the O interstitial near the SiO2/Si(001) interface (model 3) (0.1 Å deep in the Si from interface 1, bonds to 2 Si at charge 0 vs. 2 Si at charge -2) was studied in r2SCAN (remark: one site in one model; its rebonding leaves an atom further out short of a bond; the same calculation in HSE06 missed its lab check), where its disproportionation energy U_eff for 2 D^q → D^(q+1) + D^(q−1), q = -1 equals -2.62 eV.
an O vacancy near the interface of amorphous Al2O3 on ZnO(11-20) (4.2 Å into the amorphous Al2O3 from interface 2, at a site bonded to 3 Al) was studied in TASK (remark: one site in one model; not converged with the cell's size; a lower structure may be missing; the same calculation in HSE06 missed its lab check), where its disproportionation energy U_eff for 2 D^q → D^(q+1) + D^(q−1), q = +1 equals -2.38 eV.
Within r2SCAN, interstitial H near the Si(001)/Al2O3 interface (0.1 Å into the Si from interface 1, the upper (001) face of Si against Al2O3, bonded to 1 O at charge +1, bonded to 1 Si at charge -1) (remark: one site in one model; the same calculation in HSE06 missed its lab check) is found to have a disproportionation energy U_eff for 2 D^q → D^(q+1) + D^(q−1), q = 0 of 0.11 eV.
interstitial H near the interface of orthorhombic HfO2(100) on amorphous SiO2 (2.8 Å into the amorphous SiO2 from interface 2, bonded to 1 O at charge +1, bonded to 1 Hf + 1 Si at charge -1) was studied in HSE06 (remark: one site in one model; its depth differs with its charge; this method missed its lab check), where its disproportionation energy U_eff for 2 D^q → D^(q+1) + D^(q−1), q = 0 equals -3.91 eV.
Zn substituting for Hf near the a-HfO2/a-InGaZnO4 interface (7-coordinated site (all O) in amorphous HfO2, 5.5 Å away from interface 2) was studied in TASK (remark: one site in one model; involves a charge at which the stack's own anions bond to each other; the same calculation in HSE06 missed its lab check), where its disproportionation energy U_eff for 2 D^q → D^(q+1) + D^(q−1), q = -1 equals -0.24 eV.
an Al vacancy near the interface of Si3N4 on the polar faces of Al0.25Ga0.75N (5.8 Å into the Al0.25Ga0.75N from interface 1, the metal face, (0001), of Al0.25Ga0.75N against Si3N4, site bonded to 4 N) was studied in TASK (remark: one site in one model; a broken-symmetry spin state; the same calculation in HSE06 missed its lab check), where its disproportionation energy U_eff for 2 D^q → D^(q+1) + D^(q−1), q = 0 equals 0.96 eV.
H_i near the interfaces of the HfO2/SiO2/Si(110) stack (1.2 Å into the Si from interface 1, the upper (110) face of Si against SiO2, bonded to 1 O at charge +1, bonded to 1 Si at charge -1) was studied in HSE06 (remark: one site in one model; its depth differs with its charge; this method missed its lab check), where its disproportionation energy U_eff for 2 D^q → D^(q+1) + D^(q−1), q = 0 equals -0.15 eV.
interstitial H near the interface of amorphous SiO2 on β-Ga2O3(010) (0.0 Å into the β-Ga2O3 from interface 2, bonded to 1 O at charge +1, bonded to 1 Ga at charge -1) was studied in HSE06 (remark: one site in one model; the H stays a proton, with its electrons on the stack's own atoms; this method missed its lab check), where its disproportionation energy U_eff for 2 D^q → D^(q+1) + D^(q−1), q = 0 equals -0.17 eV.